First-principles data

When the etch step (*Si)3SiBr + HF(g) → (*Si)3SiF + HBr(g) (HF replacing Br) on Si(111), with one Br on each top Si atom (1.15 nm² cell) is calculated with r2SCAN+rVV10 (remark: this method missed its lab check on barriers; a higher saddle may lie on the way), the activation energy from the adsorbed state is 1.70 eV, the energy of the transition state with respect to the infinitely separated reactants is 1.49 eV and the reverse barrier from the adsorbed products is 1.94 eV.
We ran ωB97M-V//r2SCAN+rVV10 on the etch step (*O)3Si(OH) + H2O(g) → (*O)2Si(OH)2 + *OH (H2O breaking the Si-O back bond) on OH-terminated a-SiO$_{2}$, 4.1 OH/nm² (reactant-state bonds at one Si centre: r(Si–O) = 1.60/1.63/1.64/1.64 Å, cell area = 1.45 nm²) (remark: r2SCAN+rVV10 missed its lab check on barriers; a higher saddle may lie on the way; one patch of a glass that a learned potential made; one site of one small amorphous model; the surface is metastable, as it has a lower form) and found that its activation energy from the adsorbed state is 1.64 eV, its E$_{TS}$ − E$_{separated}$ reactants is 1.07 eV and its activation energy of the reverse reaction is 1.95 eV.